DFT results

Task: estimate the PBEsol result for substitutional Ta on the Sn site (Ta_Sn) in CaSnO3 (calcium tin oxide) (space group Pnma) (1 in 8).
Answer: ΔE_sub -3.35 eV